{"compound": "SrCo2GeP", "space_group": "Cm", "method": "PBEsol", "volume [Å^3/atom]": 16.3}
{"compound": "Fe13Ge3", "space_group": "Pm-3m", "system": "(001)-plane biaxial strain: +0.75%", "method": "PBEsol", "volume [Å^3/atom]": 11.2}